First-principles data

binary-encounter-Bethe (BEB) theory on Hartree-Fock orbitals with an ωB97M-V threshold run on gaseous FeH, name: iron monohydride (remark: not checked against measurements; Hartree-Fock's electronic state differs from DFT's, so it's rougher) finished: σ_ion (total, electron impact, 50 eV) = 4.80 Å², σ_ion (total, electron impact, 70 eV) = 4.76 Å², σ_ion (total, electron impact, 100 eV) = 4.50 Å², σ_ion (total, electron impact, 200 eV) = 3.61 Å²
binary-encounter-Bethe (BEB) theory on G0W0 levels//ωB97X-D3(BJ) run on gaseous B(AsH3), name: (arsine)boron (remark: not checked against measurements) finished: σ_ion (total, electron impact, 50 eV) = 8.40 Å², σ_ion (total, electron impact, 70 eV) = 8.25 Å², σ_ion (total, electron impact, 100 eV) = 7.54 Å², σ_ion (total, electron impact, 200 eV) = 5.47 Å², σ_ion (total, electron impact, 500 eV) = 3.00 Å², σ_ion (total, electron impact, 1000 eV) = 1.76 Å²
binary-encounter-Bethe (BEB) theory on G0W0 levels//ωB97X-D3(BJ) run on gaseous MoCp(NH2)2, name: diamido(cyclopentadienyl)molybdenum (remark: not checked against measurements; a ground state's spin is unsure) finished: σ_ion (total, electron impact, 50 eV) = 24.2 Å², σ_ion (total, electron impact, 70 eV) = 25.1 Å², σ_ion (total, electron impact, 100 eV) = 24.2 Å², σ_ion (total, electron impact, 200 eV) = 19.0 Å², σ_ion (total, electron impact, 500 eV) = 11.1 Å², σ_ion (total, electron impact, 1000 eV) = 6.72 Å²
binary-encounter-Bethe (BEB) theory on Hartree-Fock orbitals with an ωB97M-V threshold run on gaseous Cr(CO)5(SMe2), name: pentacarbonyl(dimethyl sulfide)chromium (remark: not checked against measurements; its ionization threshold is unsure) finished: σ_ion (total, electron impact, 50 eV) = 22.2 Å², σ_ion (total, electron impact, 70 eV) = 24.7 Å², σ_ion (total, electron impact, 100 eV) = 25.2 Å², σ_ion (total, electron impact, 200 eV) = 21.3 Å², σ_ion (total, electron impact, 500 eV) = 13.2 Å², σ_ion (total, electron impact, 1000 eV) = 8.20 Å²
binary-encounter-Bethe (BEB) theory on G0W0 levels//ωB97X-D3(BJ) run on gaseous Ag(allyl), name: (allyl)silver (remark: not checked against measurements) finished: σ_ion (total, electron impact, 50 eV) = 14.2 Å², σ_ion (total, electron impact, 70 eV) = 14.8 Å², σ_ion (total, electron impact, 100 eV) = 14.5 Å², σ_ion (total, electron impact, 200 eV) = 11.7 Å², σ_ion (total, electron impact, 500 eV) = 7.00 Å², σ_ion (total, electron impact, 1000 eV) = 4.28 Å²
binary-encounter-Bethe (BEB) theory on G0W0 levels//ωB97X-D3(BJ) run on gaseous AlMe2(NH3), name: amminedimethylaluminium (remark: not checked against measurements) finished: σ_ion (total, electron impact, 50 eV) = 14.1 Å², σ_ion (total, electron impact, 70 eV) = 14.3 Å², σ_ion (total, electron impact, 100 eV) = 13.4 Å², σ_ion (total, electron impact, 200 eV) = 10.2 Å², σ_ion (total, electron impact, 500 eV) = 5.76 Å², σ_ion (total, electron impact, 1000 eV) = 3.44 Å²
binary-encounter-Bethe (BEB) theory on G0W0 levels//ωB97X-D3(BJ) run on gaseous Mn(O2CH), name: (formato)manganese (remark: not checked against measurements) finished: σ_ion (total, electron impact, 50 eV) = 8.05 Å², σ_ion (total, electron impact, 70 eV) = 8.75 Å², σ_ion (total, electron impact, 100 eV) = 8.87 Å², σ_ion (total, electron impact, 200 eV) = 7.63 Å², σ_ion (total, electron impact, 500 eV) = 4.86 Å², σ_ion (total, electron impact, 1000 eV) = 3.06 Å²
binary-encounter-Bethe (BEB) theory on G0W0 levels//ωB97X-D3(BJ) run on gaseous Zn(acac), name: (acetylacetonato)zinc (remark: not checked against measurements) finished: σ_ion (total, electron impact, 50 eV) = 16.6 Å², σ_ion (total, electron impact, 70 eV) = 18.0 Å², σ_ion (total, electron impact, 100 eV) = 18.0 Å², σ_ion (total, electron impact, 200 eV) = 15.3 Å², σ_ion (total, electron impact, 500 eV) = 9.62 Å², σ_ion (total, electron impact, 1000 eV) = 6.05 Å²